We ran PET-OMAD-S+D3(BJ) (machine-learned potential) on tetragonal TaScO4 (#115) and found that its volume is 10.2 Å3/atom. When monoclinic PdHfS4 (#10) is calculated with rev-vdW-DF2, the formation enthalpy is -0.96 eV per atom. When trigonal ordered Al0.25Ga0.75N (#156) is calculated with PET-OMat-S (machine-learned potential) (remark: without LO-TO splitting), the highest-frequency Γ mode without LO–TO splitting is 747 1/cm. We ran DFT (PBE) on orthorhombic ordered Si0.5Sn0.5 (#51) (biaxially strained by -0.75% in the (001) plane) and found that its lowest optical-branch frequency at the BZ center (negative for an imaginary mode) is 53.16 1/cm. We ran DFT (PBE) on monoclinic AlScO3 (#8) (biaxially strained by -2% in the (100) plane) and found that its elastic strain energy is 6.378 meV per atom and its mean in-plane stress σ_∥ (positive = tensile) is -4.200 GPa. When a nanosheet of ReMoS4 is calculated with MS2, the work function Φ is 4.62 eV. We ran PBE+D3(BJ) on hexagonal PbSi4C7 (#174) (under uniaxial strain of +1.5% in the [1-100] direction, other dimensions fixed) and found that its nearest-neighbor distance averaged over all atoms is 1.709 angstrom, its shortest bond length from C to its first coordination sphere is 1.444 angstrom and its maximum first-shell C–neighbour separation r_max is 1.815 angstrom. When a nanosheet of CrCl3 (under an in-plane biaxial strain of +1.5%) is calculated with hybrid DFT (HSE06), the maximum local spin moment is 2.764 Bohr magnetons. When Co4CdB4Pb (Cmmm) is calculated with DFT (PBE), the volume is 11.2 Å3/atom. We ran DFT (PBEsol) on a nanosheet of CrPSe4 (under an in-plane biaxial strain of +1.5%) and found that its nearest-neighbor distance averaged over all atoms is 2.273 angstrom, its out-of-plane distance between the outermost atoms is 3.738 angstrom, its shortest bond length from P to its first coordination sphere is 2.200 angstrom and its maximum first-shell P–neighbour separation r_max is 2.292 angstrom. We ran PBE+D3(BJ) on WVS4 (P-6m2) and found that its formation enthalpy is -0.98 eV per atom. We ran rev-vdW-DF2 on trigonal WTaSSe3 (#156) (biaxially strained by -3.6% in the (11-20) plane) and found that its volume is 19.7 Å3/atom. When orthorhombic InAgTl4H8 (#65) is calculated with DFT (LDA), the volume is 16.4 Å3/atom. When tetragonal Ni9PtFeCo (#99) is calculated with MACE-MPA-0 (machine-learned potential) (remark: without LO-TO splitting), the highest-frequency Γ mode without LO–TO splitting is 256 1/cm. When trigonal GaAl2BBi4 (#156) is calculated with PET-OMat-S (machine-learned potential), the volume is 30.5 Å3/atom. When tetragonal ZnPbS2 (#140) is calculated with DFT (PBE), the formation enthalpy is -0.51 eV per atom.